DFT results

Crystal & Symmetry & Case & Method & Result \\
\hline
B2 AlRu & Pm-3m & - & AM05+SOC & electronic density of states near the Fermi level (within about 0.2 eV) 0.801 states/eV per atom; average electron speed at the Fermi level 5.417 10⁵ m/s \\
ZrHfSi$_2$ & Pmmn & - & r²SCAN & electronic density of states near the Fermi level (within about 0.2 eV) 0.374 states/eV per atom \\
AlB$_3$As$_4$ & Pmm2 & at 1 GPa & GFN1-xTB (tight binding) & electronic density of states near the Fermi level (within about 0.2 eV) 0.145 states/eV per atom \\
SnSi$_3$CGe$_3$ & Pm & +2% biaxial strain in the (001) plane & SCAN & electronic density of states near the Fermi level (within about 0.2 eV) 0.113 states/eV per atom \\